First-principles data

We ran r2SCAN on Ca₂LaZn₂ (Cmcm, #63) and found that its interband contribution to ε_2 at 0.5 eV is 98, its interband contribution to ε_2 at 0.75 eV is 53, its interband contribution to ε_2 at 1 eV is 40, its interband contribution to ε_2 at 1.25 eV is 30, its interband contribution to ε_2 at 1.5 eV is 19 and its interband contribution to ε_2 at 2 eV is 13.

We ran r2SCAN on LaAg₃ (P6₃/mmc, #194) and found that its DOS at the Fermi level is 0.56 per eV per atom.

We ran r2SCAN on CePuN₂ (R3̄m, #166) and found that its formation energy per atom is -1.6 eV atom⁻¹.

When BaAc₂MnS₅ (I4/mcm, #140) is calculated with r²SCAN+rVV10, the energy above the ground-state hull is 0.0 meV per atom, the cohesive energy E_c is 5.45 eV atom⁻¹, the density ρ is 5.76 g cm⁻³ and the formation energy per atom including spin-orbit coupling is -2.248 eV atom⁻¹.